We ran r2SCAN on La2Ni4ZnSi3 [P-4m2] and found that its modulus of rigidity (G) is 45.2 GPa, its elastic modulus (E) is 121 GPa, its Poisson's ratio (μ) is 0.34, its mass density is 6.75 g/cm3, its B is 125 GPa and its universal elastic anisotropy (AU) is 1.4.